Computed values

[transition-state theory on optB88-vdW//r2SCAN+rVV10] dried amorphous SiO2, with strained, exposed Si and 1.4 free OH per nm², PH3 adsorbed, 1.45 nm² cell (remark: not checked against measurements; one patch of a glass that a learned potential made; the slab has a lower form): Arrhenius E_des for intact molecular desorption at 250 °C = 0.54 eV, log10 k_des (k_des in s⁻¹) for desorption of the intact molecule at 150 °C = 9.1, log10 k_des (k_des in s⁻¹) for desorption of the intact molecule at 250 °C = 10.3, log10 k_des (k_des in s⁻¹) for desorption of the intact molecule at 350 °C = 11.2, log10 k_des (k_des in s⁻¹) for desorption of the intact molecule at 450 °C = 11.7
[r2SCAN-D4/SMD//B3LYP-D4] F⁻ attack on a Si(CH3)(NH2)2-NHSiH3 cluster representing SiCN with Si–N bond rupture in aqueous medium, 3 further explicit waters, etchant at 1 mol/L, associative path (remark: this method missed its lab check; in ωB97M-V/SMD it lies below a neighboring minimum, so is no barrier from that side): G(TS3, Si-N breaking) − ΣG(isolated reactants) at 25 °C = 66.4 kJ/mol
[transition-state theory on HSE06-D3(BJ)//r2SCAN+rVV10] hydroxylated m-ZrO2(-111) with 4.5 × 10¹⁴ bridging OH/cm², HfCl4 adsorbed on a full inhibitor layer of bis(dimethylamino)dimethylsilane (bound by SiMe2(NMe2)2 + H* → SiC4H12N* + C2H7N; 2.3 per nm²), 1.33 nm² cell (remark: not checked against measurements; the reference layer relaxed to a lower form; with estimated vibrations): log10 k_des (k_des in s⁻¹) for desorption of the intact molecule at 150 °C = 12.1, log10 k_des (k_des in s⁻¹) for desorption of the intact molecule at 250 °C = 13.0
[DFT (r2SCAN)] Nb (space group Im-3m), S_Nb at the (112) CTB, after sliding sideways from the ideal structure (remark: not checked against measurements; a lower structure may be missing): segregation energy at the site closest to the fault plane (negative = bound) = -0.216 eV, ΔE_seg (most favorable site near the fault, negative = segregation favored) = -0.349 eV
[ωB97X-D3(BJ)] gaseous WF2Cl4⁺, doublet, cation of: tetrachlorodifluorotungsten: largest ∠Cl–W–F = 92 degrees, θ(F–W–F) = 172 degrees
[DFT (LDA)] P42/nmc-phase HfO2 whose cation sites are 6.25% Pb and whose O sites are 3.12% vacant, the vacancies compensating the dopant, stress-free, one quasi-random Hf30Pb2O62 cell (remark: not checked against measurements; the tetragonal cell is distorted, and is tetragonal only on average): shortest cell edge in the pseudocubic setting = 5.056 Å, intermediate pseudo-cubic cell parameter = 5.064 Å, pseudocubic long-axis length = 5.105 Å
[transition-state theory on optB88-vdW//r2SCAN+rVV10] bare Mo(110) slab, reaction [C4H9O3P]H* + MoCl5 → [C4H9O3P]MoCl4* + HCl at a full inhibitor layer of butylphosphonic acid (bound by BuPO3H2 → PC4H10O3* + ½ H2; 5.9 per nm²), 1.54 nm² cell, gas at 10 Pa (remark: not checked against measurements; each molecule is taken to wait as the bound ion; from a constrained structure, not a true saddle; with estimated vibrations): log10 γ (γ = reaction probability per collision) at 400 °C = -31.3
[DFT (r2SCAN)] amorphous InGaZnO4 (cooled at 270 K/ps), In atom (bonded to 4 O; 3.42 Å from the defect) at interstitial H (charge +1; as a hydroxyl; nearest metals Zn at 2.4 Å, Zn at 2.5 Å, Ga at 2.6 Å, In at 2.8 Å and Zn at 2.8 Å) (remark: such values missed their lab check, which had only other elements; a learned potential made the glass; includes a lasting rearrangement of the glass): ¹¹⁵In C_Q = 149 MHz, ηQ = 0.38
[optB88-vdW//rev-vdW-DF2] the reaction 1/2 [CoCl2]2(g) + 6 SiH2I2(g) → CoSi2(s) + 3 SiI4(g) + SiCl2(g) + 6 H2(g) (remark: this method missed its lab check, putting depositions too far uphill): electronic energy of reaction = -2.28 eV, thermodynamic driving force as ΔG of reaction at 200 °C, each gas at 1 bar = -3.66 eV, thermodynamic driving force as ΔG of reaction at 300 °C, each gas at 1 bar = -3.90 eV, thermodynamic driving force as ΔG of reaction at 400 °C, each gas at 1 bar = -4.16 eV
[transition-state theory on PBEsol] single molybdenum adatom on Ru(0001) whose surface layer is a quarter Co (remark: not checked against measurements; the added element's arrangement is assumed): single-path hopping rate in the most favorable direction at 25 °C = 94 s⁻¹, single-path hopping rate in the most favorable direction at 100 °C = 12000 s⁻¹, single-path hopping rate in the most favorable direction at 250 °C = 3.1e+06 s⁻¹, single-path hopping rate in the most favorable direction at 400 °C = 6.6e+07 s⁻¹
[HISS] interstitial N2 in amorphous InGaZnO_x (In:Ga:Zn = 3:1:2), Fermi level at the conduction band minimum, against N2 gas (remark: a learned potential made the glass; not checked against measurements; without dispersion): standard deviation σ of ΔEf(q = 0) over sites adjoining voids = 0.71 eV
[transition-state theory on r2SCAN+rVV10 (no better than guessing on published processes)] clean Mo(110) versus hydroxylated monoclinic ZrO2(-111) with bridging OH at 4.5 per nm², initial uptake of MoO2Cl2 after the inhibitor bis(dimethylamino)dimethylsilane (100 Pa; a full layer wherever it stays), precursor at 10 Pa (remark: this method missed its lab check on sticking probabilities; first steps on ideal surfaces, not a film's selectivity; the limits are for a further step that takes 1 s or no time; this approach missed its lab check on selectivity; uptake on Mo(110) is rough): lower bound on the orders of magnitude by which uptake is faster on Mo(110) than on ZrO2 at 250 °C = 19.0, upper limit of log10(R_Mo(110)/R_ZrO2) for uptake at 250 °C = 20.2